Calculated properties

GGA-PBEsol gives SnGe$_{2}$SiO$_{8}$ (space group C2/m) (remark: doubtful: it includes the strain energy of another functional's geometry) a formation energy of -2.0 eV per atom.
GGA-PBEsol gives PdIrGe (space group P4/nmm) (remark: doubtful: it includes the strain energy of another functional's geometry) a formation energy of -0.2 eV per atom.
LDA predicts that BaSnBr$_{4}$ (space group P4/nmm) (remark: doubtful: it includes the strain energy of another functional's geometry) has a formation energy of -1.7 eV per atom.
MACE-MPA-0 (machine-learned potential) predicts that Ta$_{6}$HfSiC$_{4}$ (space group P-6m2) has a formation energy of -0.5 eV per atom.